Calculated properties

r²SCAN+rVV10 gives a 3-atom Nb cluster on θ-TaN(0001) with a full layer of NH in the sites of the next N (no reaction with the surface) (remark: this method missed its lab check; rests on an intact structure that is metastable against reacting with the surface; the program warned about an electronic state; the slab's magnetism may be an artefact; an idealized termination) a heaped or upright form energy, taken relative to the flat-lying form of 0.21 eV.

rev-vdW-DF2 predicts that Mg_3 cluster on the hydroxylated (-111) surface of monoclinic HfO₂ with 2.3 nm⁻² terminal OH and 2.3 nm⁻² bridging OH (no reaction with the surface) (remark: the same calculation in r2SCAN+rVV10 missed its lab check) has a heaped or upright form energy, taken relative to the flat-lying form of 0.58 eV.